{"compound": "Hf2CuAl", "space_group": "P4/mmm", "system": "on the lattice of Ti2CuAl", "method": "DFT-PBEsol", "ρph(300 K) in the ab plane [μΩ cm]": 13.23, "300 K lattice-scattering resistivity along c [μΩ cm]": 26.55, "dimensionless electron–phonon coupling λel-ph": 0.310, "conduction-electron mean free path at 300 K [nm]": 9.378}